DFT results

gas-phase reaction AsCl3 + HF → AsFCl2 + HCl by CCSD(T)//PBE0-D3(BJ) -> enthalpy change of the reaction at 298 K 4.8 kJ mol⁻¹
the gas-phase reaction AlH2(dmap) → AlH2(CH3NCH2CH(CH3)O) + CH3, dmap: 1-dimethylamino-2-propoxide by r²SCAN-D4//PBE0-D3(BJ) (remark: not checked against measurements) -> molar reaction enthalpy at 298 K 279.7 kJ mol⁻¹
gas-phase reaction LaCp3 + NH3 → LaCp2(NH2) + CpH by CCSD(T)//PBE0-D3(BJ) (remark: not checked against measurements) -> enthalpy change of the reaction at 298 K 130.9 kJ mol⁻¹
gas-phase reaction BiMe3 + HF → BiMe2F + CH4 by r²SCAN-D4//PBE0-D3(BJ) (remark: not checked against measurements) -> enthalpy change of the reaction at 298 K -91.1 kJ mol⁻¹
gas-phase reaction SiHCl3 → SiCl2 + HCl by PBE0-D3(BJ) -> enthalpy change of the reaction at 298 K 234.3 kJ mol⁻¹, entropy change of the reaction at 298 K and 1 bar 154 J/(mol K)
the gas-phase oxygen transfer WOF4 + CO → WF4 + CO2 by ωB97M-V//ωB97X-D3(BJ) (remark: this method missed its lab check on transition metals' reaction enthalpies) -> ΔH of reaction at 298 K 134.6 kJ mol⁻¹, reaction Gibbs energy Δ$_r$G at 100 °C and 1 bar 131.8 kJ mol⁻¹, reaction Gibbs energy Δ$_r$G at 200 °C and 1 bar 131.4 kJ mol⁻¹, reaction Gibbs energy Δ$_r$G at 300 °C and 1 bar 131.1 kJ mol⁻¹, reaction Gibbs energy Δ$_r$G at 400 °C and 1 bar 130.8 kJ mol⁻¹
the gas-phase reaction Hf(CH3O)(MeCp)2(CH3) + Si(NH2)4 → Hf(NHSi(NH2)3)(CH3O)(MeCp)2 + CH4, second reactant: a molecular model of an amino group; surface modeled: silicon nitride by ωB97M-V//ωB97X-D3(BJ) (remark: not checked against measurements) -> ΔH of reaction at 298 K -101.7 kJ mol⁻¹, reaction Gibbs energy Δ$_r$G at 100 °C and 1 bar -86.6 kJ mol⁻¹, reaction Gibbs energy Δ$_r$G at 200 °C and 1 bar -81.4 kJ mol⁻¹, reaction Gibbs energy Δ$_r$G at 300 °C and 1 bar -75.8 kJ mol⁻¹, reaction Gibbs energy Δ$_r$G at 400 °C and 1 bar -70.0 kJ mol⁻¹
gas-phase reaction In(OMe)3 + H2O → In(OH)(OMe)2 + MeOH by ωB97M-V//PBE0-D3(BJ) (remark: not checked against measurements) -> enthalpy change of the reaction at 298 K -5.8 kJ mol⁻¹, Gibbs free energy of reaction at 298 K and 1 bar -12 kJ mol⁻¹, Gibbs free energy of reaction at 500 K and 1 bar -18 kJ mol⁻¹, Gibbs free energy of reaction at 700 K and 1 bar -24 kJ mol⁻¹